Simulation summary

At the transition-state theory on rev-vdW-DF2//r2SCAN+rVV10 level, the reaction Mo(cht)(CO)3 → Mo(cht)(CO)2* + CO* (Mo(cht)(CO)3 = tricarbonyl(cycloheptatriene)molybdenum) at a full inhibitor layer of aniline (bound by aniline → C6H6N* + ½ H2; 2.6 per nm²), less one molecule per cell, on bare Mo(110) (1.54 nm² cell, gas at 10 Pa) (remark: not checked against measurements; a spectator ligand has slipped on or left its metal; an unconfirmed saddle; with estimated vibrations) shows an Arrhenius activation energy at 250 °C, relative to the adsorbed state of 1.15 eV, a log10 of the rate constant from the adsorbed state in s⁻¹ at 250 °C of 2.0, a common logarithm of the rate coefficient for the reverse process (per second) at 250 °C of 11.8 and a log10 of forward reaction events per site per second at 250 °C, disregarding the reverse reaction of 2.0.

According to LAK on r2SCAN geometries, a Zn atom (bonded to 4 O; 2.74 Å from the defect) at an O vacancy holding one H (charge +1; as H on metal; the missing O was bonded to 2 Ga and 2 Zn; nearest metals Ga at 1.7 Å, Zn at 2.5 Å, Zn at 2.7 Å, Zn at 3.4 Å and Ga at 3.6 Å) in gallium zinc oxide (amorphous, 1 Ga per 2 Zn) (remark: such values missed their lab check; a learned potential made the glass; includes a lasting rearrangement of the glass) has an electric quadrupole interaction constant C_Q(⁶⁷Zn) of 32.4 MHz.

At the ωB97M-V/C-PCM//B3LYP-D4 level, Ge–Si bond oxidation in GeF3-SiH3 (SiGe cluster model) by aqueous H2O2 (alternative path (not the lowest found) via multi-step oxidation, 3 extra explicit waters, 1 M etchant) (remark: this method missed its lab check; rough, as a constrained structure stands in for a saddle; ωB97M-V's barriers for Ge and SiGe are far above those from measured etch rates) shows an activation free energy at 25 °C (largest rise from the reactants or any earlier minimum) of 77.3 kJ mol⁻¹.

At the PBE0-D3(BJ)/SMD//B3LYP-D4 with no outer waters level, the aqueous equilibrium [Ga(C2O4)(H2O)4]⁺ + C2O4²⁻ ⇌ [Ga(C2O4)2(H2O)2]⁻ + 2 H2O (ligand, in any protonation state: oxalate) (remark: the same calculation in ωB97M-V/SMD missed its lab check; the method's mean absolute error on like measurements is 8.8 log units) shows a log10 of the stability constant at 25 °C of 20.2.